First-principles data

DFT (LDA) run on zirconium ditelluride (P-3m1, no. 164), atomically thin sheet, 2-layer slab finished: near-Fermi-level density of states (DOS, window half-width ≈ 0.2 eV) = 0.326 states/eV per atom
DFT (LDA) run on MgPb (C2/m), (100) surface, 5.5 Å film finished: workfunction = 4.12 eV
r²SCAN+D4 run on wurtzite MgO (P63mc), (11-20) surface, 9.9 Å film finished: electron affinity (EA) = 2.06 eV [experiment: MgO (Fm-3m): electron affinity 1 eV]
r²SCAN+D3(BJ) run on Ge3Si3N8 (P-6), Sb substituting for Ge, 1 in 6 (remark: doubtful: it includes the strain energy of another functional's geometry) finished: substitution energy = 4.28 eV